First-principles data

rigid-ion Morse (force field) predicts that orthorhombic barium metasilicate (Amm2, orthorhombic) ((001) biaxial strain, ε∥ = +2%, ε⊥ = 0) has a ΔE vs. the undeformed cell of 8.614 meV atom⁻¹ and a mean in-plane stress σ∥ (positive = tensile) of 4.906 GPa. PET-MAD-S 1.6 (machine-learned potential) predicts that hexagonal AlC2Cr4Ga (P-6m2, hexagonal) (+0.5% equibiaxial strain in (0001)) has a ΔE vs. the undeformed cell of 0.709 meV atom⁻¹ and a mean in-plane stress σ∥ (positive = tensile) of 2.010 GPa. PBE gives hexagonal LiO (P63/mmc) (+0.8% uniaxial strain along [11-20]) a ΔE vs. the undeformed cell of 0.137 meV atom⁻¹ and an applied uniaxial stress (σ > 0 for tension) of 1.120 GPa. PET-OMat-S+D3(BJ) (machine-learned potential) gives SnGe3O8 (C2/m) (-0.5% uniaxial strain along [001]) a ΔE vs. the undeformed cell of 0.143 meV atom⁻¹ and an applied uniaxial stress (σ > 0 for tension) of -0.843 GPa. GFN1-xTB (tight binding) gives rhombohedral Bi2SeTe2 (R-3m, rhombohedral) (-1.5% equibiaxial strain in (0001)) a ΔE vs. the undeformed cell of 1.978 meV atom⁻¹ and a mean in-plane stress σ∥ (positive = tensile) of -0.750 GPa. PET-MAD-S 1.6 (machine-learned potential) gives cubic LaAlO3 (Pm-3m) (-0.75% biaxial strain in the (001) plane) a ΔE vs. the undeformed cell of 1.459 meV atom⁻¹ and a mean in-plane stress σ∥ (positive = tensile) of -2.955 GPa. TPSS gives monoclinic NiPtSi2 (P21, monoclinic) (+3% equibiaxial strain in (001)) (remark: doubtful) a ΔE vs. the undeformed cell of 11.56 meV atom⁻¹. LDA predicts that a two-dimensional (2D) nanosheet of PbSSeSn (strained -0.75% along both in-plane axes) has a ΔE vs. the undeformed cell of 1.073 meV atom⁻¹, an average in-plane stress (tensile positive) of -0.538 N/m and a reciprocal of the direction-averaged inverse hole effective mass of 0.177 m₀. MACE-MPA-0 (machine-learned potential) gives NiCrO4 (Cmcm) (+1.6% biaxial strain in the (001) plane) a ΔE vs. the undeformed cell of 3.086 meV atom⁻¹ and a mean in-plane stress σ∥ (positive = tensile) of 2.511 GPa. Stillinger-Weber (force field) predicts that a two-dimensional (2D) nanosheet of tungsten(IV) sulfide (strained +0.8% along both in-plane axes) has a ΔE vs. the undeformed cell of 1.729 meV atom⁻¹ and an average in-plane stress (tensile positive) of 1.205 N/m. rigid-ion Morse (force field) gives trigonal MgO4Zn3 (P3m1, trigonal) (+1.2% equibiaxial strain in (0001)) a ΔE vs. the undeformed cell of 1.647 meV atom⁻¹ and a mean in-plane stress σ∥ (positive = tensile) of 1.823 GPa. PBE+D3 predicts that CsICl2 (R-3m) (+3% shear strain between [0001] and [1-100]) has a ΔE vs. the undeformed cell of 0.662 meV atom⁻¹ and a shearing stress (τ) of 0.186 GPa.